crystal, space group, case, theory, remark, result
copper, Fm-3m, "step running along the [001] direction on the (110) facet, unreconstructed, monatomic step, from vicinal (320), terrace width 6.3 Å", PBEsol, the same calculation in r2SCAN+rVV10 missed its lab check, formation energy per step-edge period 162 meV; step energy per unit length 45.4 meV/Å
tungsten disilicide, -, "step running along the [1-11] direction on the (110) facet, C11b structure, unreconstructed, one layer high, from the vicinal (3 2 -1) surface with terraces 9.8 Å wide, third lowest-energy edge termination in PBEsol at midway chemical potentials, whose least coordinated atom is W with 5 neighbours, with 1 fewer Si atom per period than the crystal and its terraces would have", r²SCAN+rVV10 on rescaled PBEsol geometries, this method missed its lab check, E_step per period (μ halfway between the pure-element limits) 1890 meV; step energy per unit length at chemical potentials midway between the pure-element limits 418.9 meV/Å; ledge energy per edge period in equilibrium with a pure tungsten reservoir 1643 meV; ledge energy per edge period in equilibrium with a pure silicon reservoir 2137 meV
nickel monoaluminide, Pm-3m, "step running along the [1-11] direction on the (110) facet, unreconstructed, monatomic step, from vicinal (4 3 -1), terrace width 8.2 Å", LDA on rescaled PBEsol geometries, the same calculation in r2SCAN+rVV10 missed its lab check, formation energy per step-edge period 708 meV; step energy per unit length 144.1 meV/Å
nickel disilicide, -, "close-packed B-type step (triangular microfacet) on the (111) surface, fluorite structure, unreconstructed, terrace ending in a whole Si-Ni-Si layer, one layer high, from the vicinal (331) surface with terraces 7.7 Å wide, second lowest-energy edge termination in PBEsol at midway chemical potentials, whose least coordinated atom is Ni with 4 neighbours, with 1 fewer Si atom per period than the crystal and its terraces would have", LDA on rescaled PBEsol geometries, the same calculation in r2SCAN+rVV10 missed its lab check, E_step per period (μ halfway between the pure-element limits) 914 meV; step energy per unit length at chemical potentials midway between the pure-element limits 241.1 meV/Å; ledge energy per edge period in equilibrium with a pure nickel reservoir 569 meV; ledge energy per edge period in equilibrium with a pure silicon reservoir 1259 meV